Simulation summary

r2SCAN+rVV10 predicts that a (11-20) slab of C1 Sc3 (space group R-3m) (9.8 Å thick film) (remark: doubtful: it includes the strain energy of another functional's geometry) has a surface energy γ of 1.70 J/m².
r2SCAN meta-GGA gives a (100) slab of Hf1 Si4 Ti1 (space group Pmma) (9.0 Å thick film) a surface energy γ of 1.61 J/m².
r2SCAN+SOC gives a (010) slab of Mo1 V3 (space group Cmcm) (8.4 Å thick film) a surface energy γ of 2.72 J/m².
rev-vdW-DF2 gives a (100) slab of Cd1 Se1 Te4 Zn4 (space group Imm2) (8.6 Å thick film) (remark: doubtful: it includes the strain energy of another functional's geometry) a surface energy γ of 0.37 J/m².
DFT (PBEsol) gives a (010) slab of Ag1 Fe1 Y3 (space group P2_1/m) (3.8 Å thick film) a surface energy γ of 1.12 J/m².
r2SCAN+SOC predicts that a (11-20) slab of Au3 Ba1 Si1 (space group R3m) (16.9 Å thick film) (remark: doubtful: it includes the strain energy of another functional's geometry) has a surface energy γ of 0.83 J/m².
PET-MAD-S 1.6 (machine-learned potential) predicts that a (100) slab of Ag2 Mg1 Pt5 (space group I4/mmm) (3.9 Å thick film) has a surface energy γ of 1.67 J/m².
DFT (PBEsol) predicts that the (110) surface of ZnAl (space group P4/mmm) (7.9 Å film) has a surface energy γ of 1.05 J/m².
r2SCAN meta-GGA predicts that a (11-20) slab of Ni1 Pt2 Si4 (space group R-3m) (3.8 Å thick film) has a surface energy γ of 1.35 J/m².
r2SCAN meta-GGA gives a (010) slab of Pd13 Si2 (space group P-1) (12.0 Å thick film) a surface energy γ of 1.61 J/m².
LDA (VWN) gives a (001) slab of In1 Mg1 Sc3 (space group Cmcm) (9.3 Å thick film) (remark: doubtful: it includes the strain energy of another functional's geometry) a surface energy γ of 1.27 J/m².
DFT (PBEsol) gives a (110) slab of Au1 Pb3 (space group I-42m) (8.5 Å thick film) a surface energy γ of 0.52 J/m².
r2SCAN+D3(BJ)-ATM predicts that the (11-20) surface of Ba2Ag2AsSb (space group P-6m2) (4.7 Å film) has a surface energy γ of 0.79 J/m².
HSE06 hybrid DFT predicts that the (11-20) surface of InAlBP3 (space group P3m1) (7.4 Å film) has a surface energy γ of 0.42 J/m².
BLYP gives a (100) slab of O8 Sr3 V2 (space group C2) (13.1 Å thick film) (remark: doubtful: it includes the strain energy of another functional's geometry) a surface energy γ of 0.59 J/m².
MACE-MPA-0 (machine-learned potential) predicts that the (110) surface of CoNiCu (space group P4mm) (3.5 Å film) has a surface energy γ of 1.92 J/m².
HSE06 hybrid DFT gives a (100) slab of Ag2 Cd1 S4 Si1 (space group I-42m) (11.0 Å thick film) a surface energy γ of 0.63 J/m².
r2SCAN+rVV10 gives a (110) slab of Mg4 Mn1 Pd5 (space group P4/mmm) (6.4 Å thick film) (remark: not the ground state) a surface energy γ of 1.52 J/m².
r2SCAN meta-GGA predicts that a (001) slab of O1 Si1 Sr3 (space group Pnma) (10.6 Å thick film) has a surface energy γ of 0.64 J/m².
SevenNet-0 (machine-learned potential) gives a (10-10) slab of Ag1 Al3 Ta2 (space group P6_3/mmc) (13.4 Å thick film) a surface energy γ of 1.55 J/m².
r2SCAN+rVV10 predicts that a (100) slab of Cu1 Ni2 Zr1 (space group I4/mmm) (3.8 Å thick film) has a surface energy γ of 2.34 J/m².
HISS predicts that the (0001) surface of Co (space group P6/mmm) (3.2 Å film) (remark: doubtful: it includes the strain energy of another functional's geometry) has a surface energy γ of 1.09 J/m². In experiments on Co (phase not stated), the mean surface energy is 2.282 J/m² (high temperature, printed temperature unit doubtful).
rMS-RPBEl gives a (0001) slab of In1 Mg2 Ru1 (space group P6_3/mmc) (8.3 Å thick film) a surface energy γ of 0.93 J/m².
PET-OMat-S (machine-learned potential) gives a (100) slab of Ag1 Cl1 (space group P4_2/mnm) (3.5 Å thick film) a surface energy γ of 0.06 J/m².
HSE06 hybrid DFT predicts that a (100) slab of In1 Pd2 Y2 (space group P4/mbm) (15.3 Å thick film) (remark: doubtful: it includes the strain energy of another functional's geometry) has a surface energy γ of 1.37 J/m².
r2SCAN meta-GGA gives a (10-10) slab of Rh3 Ta1 (space group P6_3/mmc) (9.5 Å thick film) a surface energy γ of 2.79 J/m².
BEEF-vdW predicts that the (001) surface of ferberite (FeWO4) (space group P2/c) (7.4 Å film) (remark: doubtful: it includes the strain energy of another functional's geometry) has a surface energy γ of 0.91 J/m².
r2SCAN meta-GGA gives a (10-10) slab of Al2 Mg3 Pd4 (space group P-3m1) (11.3 Å thick film) a surface energy γ of 1.44 J/m².
HSE12 predicts that a (100) slab of Hf1 Nb2 Sn1 (space group P2_1/m) (8.5 Å thick film) (remark: doubtful: it includes the strain energy of another functional's geometry) has a surface energy γ of 2.35 J/m².
PET-MAD-S 1.6 (machine-learned potential) predicts that a (100) slab of In3 Pd2 (space group P4/mbm) (10.9 Å thick film) has a surface energy γ of 0.94 J/m².
r2SCAN meta-GGA gives the (110) surface of Ag7Cu3 (space group P4/mmm) (6.0 Å film) a surface energy γ of 1.13 J/m².
HSEsol predicts that a (10-10) slab of Ag1 Gd1 Si1 (space group P-62m) (12.1 Å thick film) (remark: doubtful: it includes the strain energy of another functional's geometry) has a surface energy γ of 1.62 J/m².